With HSE06, we obtain for Hg<sub>2</sub>PtBr<sub>6</sub> in P-1, no. 2 a theoretical least direct gap of 2.05 eV.
Calculations on CaBi<sub>2</sub>HgO<sub>4</sub> in P4/mmm, no. 123 with r²SCAN+rVV10 yield a bulk modulus of 47 GPa.
Calculations on Ag<sub>2</sub>PdBr<sub>6</sub> in C2/m, no. 12 with r²SCAN+rVV10 yield a volume of 26.0 Å³/atom.
Calculations on HfVFe2 in Fm-3m with PBEsol yield a volume of 13.2 Å³/atom.